r2SCAN run on tetragonal Cr₄Ni₁₅Ga (P4/mmm) finished: saturation magnetic polarisation Js = 0.42 T, DOS spin polarization at EF = 89 %
r2SCAN run on orthorhombic La₆Ga₂Ge (Immm) finished: saturation magnetic polarisation Js = 0.020 T, DOS spin polarization at EF = 1 %